With TASK, we obtain for an As vacancy with 2 added H near the interface of Al2O3 on Ga-terminated GaAs(001) (d = 1.7 Å into GaAs, measured from interface 1 (Al2O3 on the upper, cation-terminated (001) face of GaAs)) (remark: one site in one model; includes a wider rearrangement of the stack; the same calculation in HSE06 missed its lab check) a transition level above valence band of GaAs (+1/0) of 0.28 eV and a transition level above valence band of GaAs (0/-1) of 0.35 eV.
Calculations on an O vacancy near the HfO2/Ga-terminated GaAs(001) interface (4.4 Å into the amorphous HfO2 from interface 2, the lower cation-terminated (001) face of GaAs against HfO2, at a site bonded to 3 Hf) with TASK (remark: one site in one model; one charge is only metastable; the same calculation in HSE06 missed its lab check) yield a transition level above valence band of GaAs (+1/0) of 1.87 eV.